formula	case	method	remark	result
amorphous In-Zn oxide (In:Zn = 2:1)	In atom (bonded to 6 O at 2.12 to 2.26 Å), defect-free, quenched sample 3	r²SCAN	such values missed their lab check, which had only other elements; a learned potential made the glass	quadrupole coupling C_Q of ¹¹⁵In -53 MHz; field-gradient asymmetry η 0.17
amorphous In-Ga-Zn-O (In:Ga:Zn = 5:1:6)	In atom (with a share of the trapped electrons; neighbours O at 2.17, 2.19, 2.20, 2.27 and 2.38 Å; nearest metal Zn at 2.71 Å; 2.01 Å from the defect) at an O vacancy holding one H (charge -1; as H on metal; the missing O was bonded to 1 In, 1 Ga and 2 Zn; nearest metals Ga at 1.5 Å, Zn at 1.9 Å, In at 2.0 Å, Zn at 2.7 Å and Zn at 2.8 Å)	HSE06 on r2SCAN geometries	such values missed their lab check, which had only other elements; a learned potential made the glass; it may ionize in a larger cell; metals trap two of the electrons, and in HSE06 such forms are almost never as stable as charge +1	quadrupole coupling C_Q of ¹¹⁵In -214 MHz; field-gradient asymmetry η 0.66
InGaZnO4 in the amorphous state	In atom (bonded to 6 O; 3.92 Å from the defect) at an O vacancy (charge +2; the missing O was bonded to 2 Ga and 1 Zn; nearest metals Zn at 2.1 Å, Ga at 2.4 Å, Zn at 2.9 Å, Ga at 2.9 Å and In at 3.1 Å)	LAK on r2SCAN geometries	such values missed their lab check, which had only other elements; a learned potential made the glass	quadrupole coupling C_Q of ¹¹⁵In 168 MHz
amorphous In-Ga-Zn-O (In:Ga:Zn = 1:4:1)	In atom (bonded to 5 O at 2.05 to 2.39 Å), defect-free, melt-quenched sample 8	r²SCAN	such values missed their lab check, which had only other elements; a learned potential made the glass	quadrupole coupling C_Q of ¹¹⁵In -197 MHz; field-gradient asymmetry η 0.47
a-InGaO (In:Ga = 1:1)	In atom (bonded to 5 O at 2.04 to 2.24 Å), defect-free, melt-quenched sample 6	r²SCAN	such values missed their lab check, which had only other elements; a learned potential made the glass	quadrupole coupling C_Q of ¹¹⁵In 314 MHz; field-gradient asymmetry η 0.75
amorphous In-Ga-Zn-O (In:Ga:Zn = 2:3:1)	In atom (neighbours O at 2.08, 2.09, 2.11, 2.16 and 2.29 Å; nearest metal Ga at 3.00 Å; 2.31 Å from the defect) at an O vacancy (charge +2; the missing O was bonded to 2 In and 2 Ga; nearest metals Ga at 2.1 Å, In at 2.3 Å, Ga at 2.4 Å, In at 2.7 Å and Ga at 3.3 Å)	HSE06 on r2SCAN geometries	such values missed their lab check, which had only other elements; a learned potential made the glass	quadrupole coupling C_Q of ¹¹⁵In -229 MHz; field-gradient asymmetry η 0.59
amorphous In-Ga-Zn oxide (In:Ga:Zn = 3:2:1)	In atom (bonded to 5 O; 3.25 Å from the defect) at interstitial H (charge -1; as H on metal; nearest metals Zn at 1.7 Å, Zn at 1.8 Å, Ga at 3.1 Å, Zn at 3.1 Å and Ga at 3.2 Å)	LAK on r2SCAN geometries	such values missed their lab check, which had only other elements; a learned potential made the glass; usually not the lowest form at this charge; the sign means little, as η is near 1	quadrupole coupling C_Q of ¹¹⁵In 150 MHz
amorphous In-Ga-Zn-O (In:Ga:Zn = 3:1:1)	In atom (bonded to 6 O at 2.05 to 2.34 Å), defect-free, melt-quenched sample 7	r²SCAN	such values missed their lab check, which had only other elements; a learned potential made the glass	quadrupole coupling C_Q of ¹¹⁵In -297 MHz; field-gradient asymmetry η 0.08
a-InGaO (In:Ga = 2:1)	In atom (bonded to 5 O at 2.04 to 2.45 Å), defect-free, melt-quenched sample 6	r²SCAN	such values missed their lab check, which had only other elements; a learned potential made the glass	quadrupole coupling C_Q of ¹¹⁵In 209 MHz; field-gradient asymmetry η 0.51
amorphous In-Ga-Zn-O (In:Ga:Zn = 4:1:1)	In atom (bonded to 5 O; 3.95 Å from the defect) at an O vacancy holding two H (charge +2; as one H on metal and a hydroxyl; the missing O was bonded to 3 In; nearest metals In at 2.1 Å, In at 2.1 Å, In at 2.2 Å, In at 3.0 Å and In at 3.5 Å)	HSE06 on r2SCAN geometries	such values missed their lab check, which had only other elements; a learned potential made the glass; the structure isn't a minimum in HSE06; the sign means little, as η is near 1	quadrupole coupling C_Q of ¹¹⁵In 184 MHz
amorphous In2O3	In atom (with a share of the trapped electrons; neighbours O at 2.07, 2.11, 2.26 and 2.28 Å; nearest metal In at 3.14 Å; 1.95 Å from the defect) at an O vacancy (charge 0; the missing O was bonded to 4 In; nearest metals In at 2.0 Å, In at 2.2 Å, In at 2.5 Å, In at 2.5 Å and In at 3.4 Å)	LAK on r2SCAN geometries	such values missed their lab check, which had only other elements; a learned potential made the glass; it may ionize in a larger cell	quadrupole coupling C_Q of ¹¹⁵In -197 MHz; field-gradient asymmetry η 0.42
amorphous In-Ga-Zn-O (In:Ga:Zn = 5:1:3)	In atom (bonded to 5 O at 2.05 to 2.25 Å), defect-free, melt-quenched sample 5	HSE06 on r2SCAN geometries	such values missed their lab check, which had only other elements; a learned potential made the glass	quadrupole coupling C_Q of ¹¹⁵In 261 MHz
a-InGaO (In:Ga = 3:1)	In atom (bonded to 5 O; 2.85 Å from the defect) at an O vacancy with one H 2.6 Å away (charge -1; as H on metal; the missing O was bonded to 3 In; the metals nearest to the vacant site are In at 1.6 Å, In at 2.2 Å, In at 2.5 Å, In at 2.8 Å and Ga at 3.0 Å)	HSE06 on r2SCAN geometries	such values missed their lab check, which had only other elements; a learned potential made the glass; it may ionize in a larger cell; metals trap two of the electrons, and in HSE06 such forms are almost never as stable as charge +1; the sign means little, as η is near 1	quadrupole coupling C_Q of ¹¹⁵In -198 MHz
amorphous In-Ga-Zn-O (In:Ga:Zn = 2:2:1)	In atom (bonded to 5 O; 3.20 Å from the defect) at interstitial H (charge +1; as a hydroxyl; nearest metals In at 2.7 Å, Zn at 2.9 Å, In at 3.0 Å, Zn at 3.0 Å and In at 3.0 Å)	HSE06 on r2SCAN geometries	such values missed their lab check, which had only other elements; a learned potential made the glass; includes a lasting rearrangement of the glass	quadrupole coupling C_Q of ¹¹⁵In 188 MHz
amorphous In-Zn oxide (In:Zn = 1:2)	In atom (bonded to 6 O at 2.16 to 2.27 Å), defect-free, quenched sample 3	HSE06 on r2SCAN geometries	such values missed their lab check, which had only other elements; a learned potential made the glass	quadrupole coupling C_Q of ¹¹⁵In 107 MHz
a-InGaO (In:Ga = 1:5)	In atom (neighbours O at 2.03, 2.07, 2.08, 2.14 and 2.32 Å; nearest metal Ga at 2.99 Å; 2.76 Å from the defect) at interstitial H (charge +1; as a hydroxyl; nearest metals Ga at 2.5 Å, Ga at 2.6 Å, In at 2.8 Å, Ga at 2.8 Å and In at 2.9 Å)	LAK on r2SCAN geometries	such values missed their lab check, which had only other elements; a learned potential made the glass; the sign means little, as η is near 1	quadrupole coupling C_Q of ¹¹⁵In 264 MHz; field-gradient asymmetry η 0.89
amorphous In-Ga-Zn-O (In:Ga:Zn = 10:1:1)	In atom (bonded to 6 O; 3.91 Å from the defect) at interstitial H (charge +1; as a hydroxyl; nearest metals Zn at 2.5 Å, In at 2.7 Å, In at 2.8 Å, In at 2.8 Å and In at 3.4 Å)	r²SCAN	such values missed their lab check, which had only other elements; a learned potential made the glass	quadrupole coupling C_Q of ¹¹⁵In -170 MHz; field-gradient asymmetry η 0.21
amorphous In-Ga-Zn oxide (In:Ga:Zn = 2:1:3)	In atom (bonded to 6 O; 3.37 Å from the defect) at interstitial H (charge -1; as H on metal; nearest metals Zn at 1.6 Å, In at 1.9 Å, Zn at 2.4 Å, Zn at 2.5 Å and Ga at 2.9 Å)	HSE06 on r2SCAN geometries	such values missed their lab check, which had only other elements; a learned potential made the glass; usually not the lowest form at this charge; the sign means little, as η is near 1	quadrupole coupling C_Q of ¹¹⁵In 178 MHz
amorphous In-Ga-Zn-O (In:Ga:Zn = 2:1:2)	In atom (bonded to 5 O; 3.68 Å from the defect) at an O vacancy holding one H (charge -1; as H on metal; the missing O was bonded to 2 In and 1 Ga; nearest metals Ga at 1.6 Å, In at 1.6 Å, In at 2.8 Å, Ga at 3.2 Å and Zn at 3.5 Å)	LAK on r2SCAN geometries	such values missed their lab check, which had only other elements; a learned potential made the glass; it may ionize in a larger cell; metals trap two of the electrons, and in HSE06 such forms are almost never as stable as charge +1	quadrupole coupling C_Q of ¹¹⁵In -379 MHz
a-InZnO (In:Zn = 5:1)	In atom (bonded to 5 O at 2.02 to 2.31 Å), defect-free, melt-quenched sample 7	HSE06 on r2SCAN geometries	such values missed their lab check, which had only other elements; a learned potential made the glass	quadrupole coupling C_Q of ¹¹⁵In -181 MHz
a-InZnO (In:Zn = 1:1)	In atom (bonded to 6 O; 3.24 Å from the defect) at interstitial H (charge -1; as H on metal; nearest metals Zn at 1.6 Å, In at 1.9 Å, Zn at 2.2 Å, In at 3.2 Å and In at 3.2 Å)	LAK on r2SCAN geometries	such values missed their lab check, which had only other elements; a learned potential made the glass; usually not the lowest form at this charge	quadrupole coupling C_Q of ¹¹⁵In 171 MHz
amorphous In-Ga-Zn oxide (In:Ga:Zn = 1:1:2)	In atom (bonded to 5 O; 3.20 Å from the defect) at interstitial H (charge -1; as a hydroxyl; nearest metals Zn at 2.5 Å, Zn at 2.6 Å, Ga at 2.7 Å, In at 2.9 Å and Zn at 3.0 Å)	HSE06 on r2SCAN geometries	such values missed their lab check, which had only other elements; a learned potential made the glass; metals trap two of the electrons, and in HSE06 such forms are almost never as stable as charge +1; includes a lasting rearrangement of the glass	quadrupole coupling C_Q of ¹¹⁵In 214 MHz